Calculated properties

| Compound | Space group | System | Method | Remark | Energy of formation [eV] |
|---|---|---|---|---|---|
| tetragonal NaMnBi | P4/nmm | neutral manganese self-interstitial, relative to the pure elements, supercell of 24 atoms | hybrid DFT (HSE06) | doubtful: it includes the strain energy of another functional's geometry | 3.2 |